DFT results

When the Y_Sr defect (site 1 of 2) in Sr₂Ag₂SeTeF₂ (space group P4mm) (1/8 substitution) is calculated with DFT-HSE06, the calculated gap between filled and empty levels is 0.000 eV.
We ran DFT-HSE06 on the In_P× defect (site 1 of 4) in ordered In₀.₂₅Al₀.₇₅P (space group R3m) (supercell size: 32 atoms) and found that its calculated gap between filled and empty levels is 0.000 eV.